DFT (r2SCAN) predicts that Sc3Zn8 (space group Immm) has a Sc 3d PDOS per atom integrated over occupied states of 2.2, an occupied Sc 3d band center relative to the Fermi level of -1.68 eV, a Zn 3d PDOS per atom integrated over occupied states of 10 and an occupied Zn 3d band center relative to the Fermi level of -7.47 eV. DFT (r2SCAN) gives monoclinic Sc12C5O (space group #12) a Sc 3d PDOS per atom integrated over occupied states of 1.7, an occupied Sc 3d band center relative to the Fermi level of -1.92 eV, a C 2p PDOS per atom integrated over occupied states of 3.5, an occupied C 2p band center relative to the Fermi level of -2.47 eV, an O 2p PDOS per atom integrated over occupied states of 5.0 and an occupied O 2p band center relative to the Fermi level of -6.18 eV. DFT (r2SCAN) predicts that hexagonal CePdPb (space group #189) has a Pb 6s PDOS per atom integrated over occupied states of 1.5, an occupied Pb 6s band center relative to the Fermi level of -9.00 eV, a Pb 6p PDOS per atom integrated over occupied states of 2.7 and an occupied Pb 6p band center relative to the Fermi level of -2.49 eV. r2SCAN+U gives trigonal NiMnSbO6 (space group #163) a Sb 5p PDOS per atom integrated over occupied states of 1.0, an occupied Sb 5p band center relative to the Fermi level of -4.98 eV, an O 2p PDOS per atom integrated over occupied states of 4.9 and an occupied O 2p band center relative to the Fermi level of -3.03 eV. DFT (r2SCAN) predicts that triclinic Ca10InNb5O24 (space group #1) has an In 5s PDOS per atom integrated over occupied states of 0.6, an occupied In 5s band center relative to the valence band maximum of -5.04 eV, an In 5p PDOS per atom integrated over occupied states of 0.7, an occupied In 5p band center relative to the valence band maximum of -3.12 eV, a Nb 4d PDOS per atom integrated over occupied states of 2.6 and an occupied Nb 4d band center relative to the valence band maximum of -3.37 eV. DFT (r2SCAN) predicts that tetragonal BaCu2Sb2 (space group #139) has a Ba 5p PDOS per atom integrated over occupied states of 6.0, an occupied Ba 5p band center relative to the Fermi level of -13.71 eV, a Cu 3d PDOS per atom integrated over occupied states of 9.8, an occupied Cu 3d band center relative to the Fermi level of -3.01 eV, a Sb 5s PDOS per atom integrated over occupied states of 1.7 and an occupied Sb 5s band center relative to the Fermi level of -9.56 eV. DFT (r2SCAN) predicts that monoclinic Y2Rh3Al9 (space group #15) has an Y 4d PDOS per atom integrated over occupied states of 2.4, an occupied Y 4d band center relative to the Fermi level of -2.23 eV, a Rh 4d PDOS per atom integrated over occupied states of 8.5, an occupied Rh 4d band center relative to the Fermi level of -2.98 eV, an Al 3p PDOS per atom integrated over occupied states of 2.1 and an occupied Al 3p band center relative to the Fermi level of -3.35 eV. r2SCAN+rVV10 predicts that monoclinic C10H14ClNO3 (space group #4) has a N 2p PDOS per atom integrated over occupied states of 3.9, an occupied N 2p band center relative to the valence band maximum of -8.49 eV, a Cl 3p PDOS per atom integrated over occupied states of 5.7 and an occupied Cl 3p band center relative to the valence band maximum of -1.83 eV. r2SCAN+rVV10 predicts that monoclinic C12H12I2N2Zn (space group #15) has a C 2p PDOS per atom integrated over occupied states of 2.8, an occupied C 2p band center relative to the valence band maximum of -5.06 eV, an I 5p PDOS per atom integrated over occupied states of 5.6 and an occupied I 5p band center relative to the valence band maximum of -0.69 eV. r2SCAN+U predicts that monoclinic Na2CeCoF8 (space group #10) has a F 2p PDOS per atom integrated over occupied states of 5.6 and an occupied F 2p band center relative to the valence band maximum of -3.34 eV. r2SCAN+U gives monoclinic Na2Co(CO3)(SO4) (space group #4) an O 2p PDOS per atom integrated over occupied states of 4.9 and an occupied O 2p band center relative to the valence band maximum of -3.98 eV. r2SCAN+rVV10 predicts that FrPdTe (space group C2/m) has a Pd 4d PDOS per atom integrated over occupied states of 9.4, an occupied Pd 4d band center relative to the Fermi level of -2.52 eV, a Te 5s PDOS per atom integrated over occupied states of 1.8, an occupied Te 5s band center relative to the Fermi level of -11.41 eV, a Te 5p PDOS per atom integrated over occupied states of 4.7 and an occupied Te 5p band center relative to the Fermi level of -2.65 eV. r2SCAN+rVV10 gives Rb2CdZn2S4 (space group C2/m) a S 3p PDOS per atom integrated over occupied states of 5.3 and an occupied S 3p band center relative to the valence band maximum of -2.19 eV. DFT (r2SCAN) gives tetragonal La2Ni3AgSn4 (space group #115) a La 5d PDOS per atom integrated over occupied states of 2.2, an occupied La 5d band center relative to the Fermi level of -2.28 eV, a La 4f PDOS per atom integrated over occupied states of 0.2, an occupied La 4f band center relative to the Fermi level of -1.54 eV, a Ni 3d PDOS per atom integrated over occupied states of 8.9 and an occupied Ni 3d band center relative to the Fermi level of -1.68 eV. DFT (r2SCAN) gives hexagonal V3C2P (space group #194) a V 3d PDOS per atom integrated over occupied states of 3.9, an occupied V 3d band center relative to the Fermi level of -3.44 eV, a C 2p PDOS per atom integrated over occupied states of 3.3, an occupied C 2p band center relative to the Fermi level of -4.75 eV, a P 3p PDOS per atom integrated over occupied states of 3.6 and an occupied P 3p band center relative to the Fermi level of -4.62 eV. DFT (r2SCAN) gives orthorhombic Eu2Ge (space group #62) a Eu 5d PDOS per atom integrated over occupied states of 1.4, an occupied Eu 5d band center relative to the Fermi level of -2.05 eV, a Eu 4f PDOS per atom integrated over occupied states of 6.9, an occupied Eu 4f band center relative to the Fermi level of -0.43 eV, a Ge 4s PDOS per atom integrated over occupied states of 1.3 and an occupied Ge 4s band center relative to the Fermi level of -7.79 eV. DFT (r2SCAN) gives tetragonal Sc6Ga2CO (space group #123) a Sc 3d PDOS per atom integrated over occupied states of 1.8, an occupied Sc 3d band center relative to the Fermi level of -2.27 eV, a Ga 4s PDOS per atom integrated over occupied states of 1.3, an occupied Ga 4s band center relative to the Fermi level of -6.63 eV, a Ga 4p PDOS per atom integrated over occupied states of 2.9 and an occupied Ga 4p band center relative to the Fermi level of -2.06 eV. r2SCAN+rVV10 predicts that orthorhombic La5As4Se (space group #71) has a La 5d PDOS per atom integrated over occupied states of 1.9, a La 4f PDOS per atom integrated over occupied states of 0.2, an occupied La 4f band center relative to the Fermi level of -2.07 eV, an As 4s PDOS per atom integrated over occupied states of 1.5, an occupied As 4s band center relative to the Fermi level of -10.27 eV and an As 4p PDOS per atom integrated over occupied states of 3.8. r2SCAN+rVV10 predicts that orthorhombic LaAt2Br (space group #63) has a La 5d PDOS per atom integrated over occupied states of 1.8, a La 4f PDOS per atom integrated over occupied states of 0.2, an occupied La 4f band center relative to the valence band maximum of -1.40 eV, an At 6p PDOS per atom integrated over occupied states of 5.2, an occupied At 6p band center relative to the valence band maximum of -1.63 eV and a Br 4p PDOS per atom integrated over occupied states of 5.4. DFT (r2SCAN) gives monoclinic Gd5As2O10I (space group #12) a Gd 5d PDOS per atom integrated over occupied states of 1.2, an occupied Gd 5d band center relative to the valence band maximum of -3.23 eV, a Gd 4f PDOS per atom integrated over occupied states of 7.1, an occupied Gd 4f band center relative to the valence band maximum of -3.32 eV, an As 4s PDOS per atom integrated over occupied states of 1.3 and an occupied As 4s band center relative to the valence band maximum of -7.15 eV. r2SCAN+U gives monoclinic Rb2KNpCl6 (space group #14) a Rb 4p PDOS per atom integrated over occupied states of 6.0, an occupied Rb 4p band center relative to the valence band maximum of -10.64 eV, a K 3p PDOS per atom integrated over occupied states of 6.0, an occupied K 3p band center relative to the valence band maximum of -13.22 eV, a Np 6d PDOS per atom integrated over occupied states of 1.7 and a Np 5f PDOS per atom integrated over occupied states of 4.2. DFT (r2SCAN) gives monoclinic NaIn(PO4)F (space group #15) an In 5s PDOS per atom integrated over occupied states of 0.5, an occupied In 5s band center relative to the valence band maximum of -6.28 eV, an In 5p PDOS per atom integrated over occupied states of 0.7, an occupied In 5p band center relative to the valence band maximum of -4.54 eV, a P 3p PDOS per atom integrated over occupied states of 1.0 and an occupied P 3p band center relative to the valence band maximum of -4.64 eV. DFT (r2SCAN) predicts that monoclinic Hf3Al7 (space group #12) has a Hf 5d PDOS per atom integrated over occupied states of 3.5, an occupied Hf 5d band center relative to the Fermi level of -2.40 eV, an Al 3p PDOS per atom integrated over occupied states of 2.1 and an occupied Al 3p band center relative to the Fermi level of -3.73 eV. DFT (r2SCAN) predicts that Y2Fe2Al2C (space group C2/m) has a C 2p PDOS per atom integrated over occupied states of 3.4 and an occupied C 2p band center relative to the Fermi level of -3.23 eV.